At the HSE06+D3 level, ordered TlOCl0.5Br0.5 [Pmm2] shows a unit-cell edge length a of 3.729 angstrom, a cell length b of 4.147 angstrom, a cell length c of 8.671 angstrom, a ρ of 6.887 g/cm^3, an average nearest-neighbour interatomic distance of 2.350 angstrom and a mean interlayer d-spacing of 8.671 angstrom.
According to HSE06, Cd substituting for Sn in ilmenite-type ZnSnO3 [R-3] (7.14% Cd) has a unit-cell edge length a of 5.299 angstrom, a cell length c of 14.13 angstrom, an average distance from the dopant site to its 6 nearest neighbors of 2.172 angstrom and a change in cell volume per atom of 0.296 %.